DFT results

PBEsol with a finer k-mesh on r2SCAN+rVV10 geometries predicts that the Al(111)/wz-Ga0.67Sc0.33N(0001)/Al(111) heterostructure under short-circuit conditions (8 cation planes thick, ordered alloy with zigzag chains of the rarer cation, fcc Al strained to fit the film, single domain) (remark: the same calculation in HSE06 missed its lab check; an electrode reconstructed; an interface reacted) has an electron barrier height for polarization directed away from the interface of 1.05 eV, a Φ_n (P pointing toward the interface) of 1.22 eV, a Schottky barrier for holes Φ_Bp (P away from the contact) of 1.99 eV and an E_F − E_V at the interface that the polarisation points towards of 1.82 eV.
r2SCAN + a Boltzmann size-effect model predicts that tetragonal AuCuSn (space group I4/mmm) ((110) surface orientation, in-plane transport direction orthogonal to [1-10], no grain boundaries, purely diffuse surface scattering) (remark: not checked against measurements; its bulk resistivity comes from a calculation that missed its lab check) has a ρ(295 K) of a square wire, w = h = 5 nm of 35.6 μΩ-cm, a ρ(295 K) of a square wire, w = h = 10 nm of 26.2 μΩ-cm and a ρ(295 K) of a square wire, w = h = 20 nm of 21.1 μΩ-cm.
PBEsol at r2SCAN's lattice predicts that interstitial H next to interstitial H in wurtzite ZnO (space group P63mc) (charge 0, C3v symmetry) has a length of the defect's H-H bond of 0.771 Å.
harmonic transition-state theory on RPBE//rev-vdW-DF2 predicts that Br atom transfer from adsorbed AlBrCl to the Al-terminated Al3Ti(110) surface, leaving AlCl* has a log10 of the forward rate coefficient in s⁻¹ at 200 °C of 9.8, a log10 of the forward rate coefficient in s⁻¹ at 300 °C of 10.3, a log10 of the forward rate coefficient in s⁻¹ at 400 °C of 10.7 and a log₁₀(k_−1/s⁻¹), reverse step, per site with θ = 1 for each reacting adsorbate, T = 300 °C of 11.8.
r2SCAN predicts that the H_i-O_i associate in Si (charge +1, Cs symmetry, local vibrational mode: the highest of 4, an asymmetric Si-H-Si stretch) has a kinetic energy distribution (KED) fraction for the H atom in the defect of 0.98 and an angle between ⟨111⟩ and the displacement of the defect H atom of 3 degrees.
CCSD(T) with measured sublimation enthalpies and rev-vdW-DF2's formation energy of the solid predicts that the reaction 5 TaF5(g) + 37/4 SiCl4(g) + 37/2 H2(g) → Ta5Si3(s) + 25/4 SiF4(g) + 37 HCl(g) has a Δ_rH(298 K) of 14.78 eV.
r2SCAN gives hexagonal AlN (space group P63mc) (wurtzite, uniaxial tension along [2-1-10], all other stress components relaxed) a lowest vibrational frequency of a small supercell strained 15% in tension (rigid translations removed, imaginary shown as negative) of 5.49 THz.
PBEsol ΔSCF on r2SCAN+rVV10 geometries gives an O atom (bonded to H and C, and to Al of the surface) of intact adsorbed iPrOH on clean (110)-oriented NiAl surface (surface coverage 1.08 nm⁻²) (remark: not checked against measurements) a core-level O 1s binding-energy shift (relative to O bonded to H and C in gaseous iPrOH, after adding the adsorbate-free surface's work function) of -0.12 eV.